Calculated properties

Calculations on the (001) surface plane of O₅SeTi (space group P4/n, tetragonal) with r2SCAN+rVV10 yield an E_surf of 0.57 J m⁻².
With PBE, we obtain for the (100) surface of ThRu2 (space group Fd-3m) an E_surf of 1.68 J m⁻².
Calculations on the (100) surface plane of rock-salt lutetium monosulfide (space group Fm3̄m, cubic) with PBE yield an E_surf of 0.52 J m⁻².
Calculations on the (111) surface plane of Y₂NiCu intermetallic (space group Pm3̄m, cubic) (no spin) with r²SCAN yield an E_surf of 1.27 J m⁻².
With PBE, we obtain for the (101̄2) surface plane of barium aluminum germanide BaAlGe (space group P6̄m2, hexagonal) an E_surf of 0.70 J m⁻².
With r²SCAN, we obtain for the (101̄0) surface plane of LaMgPt intermetallic (space group P6̄2m, hexagonal) an E_surf of 1.04 J m⁻².
With r2SCAN+rVV10, we obtain for the (011̄3) surface plane of potassium barium telluride K₂BaTe₂ (space group P3̄m1, trigonal) an E_surf of 0.30 J m⁻².
With PBE, we obtain for the (112̄1) surface plane of yttrium silver germanide YAgGe (space group P6̄2m, hexagonal) an E_surf of 1.09 J m⁻².
Calculations on the (0001) surface plane of shandite-type Pd₃S₂Tl₂ (another cut) with r2SCAN+rVV10 yield an E_surf of 0.54 J m⁻².
Calculations on the (0001) surface of CdGe2I6 (space group P-31m) with r2SCAN+D4 yield an E_surf of 0.08 J m⁻².
With r²SCAN, we obtain for the (111) surface plane of β-niobium oxynitride an E_surf of 1.40 J m⁻².
With r2SCAN+rVV10, we obtain for the (110) surface plane of LaIn₃ intermetallic (space group Pm3̄m, cubic) an E_surf of 1.05 J m⁻².
Calculations on the (100) surface plane of CsCl-type thallium bromide with r2SCAN+rVV10 yield an E_surf of 0.32 J m⁻².
Calculations on the (101̄0) surface plane of lanthanum ruthenium boride LaRu₃B₂ (space group P6/mmm, hexagonal) with r²SCAN yield an E_surf of 2.14 J m⁻².
Calculations on the (112̄0) surface plane of Ba₂IrGa intermetallic (space group P3̄m1, trigonal) with r²SCAN yield an E_surf of 0.53 J m⁻².
Calculations on the (011̄3) surface plane of lithium cerium nitride Li₂CeN₂ (space group P3̄m1, trigonal) with r2SCAN+rVV10 yield an E_surf of 1.07 J m⁻².